Simulation summary

gaseous Ir(CH3C(O)O)F5 | PW6B95-D3(BJ)//ωB97X-D3(BJ) (remark: the doublet is spin-contaminated, so the true gap may be twice this; strong spin-orbit coupling is left out) | doublet–quartet energy difference E(doublet) − E(quartet) 22.6 kJ mol⁻¹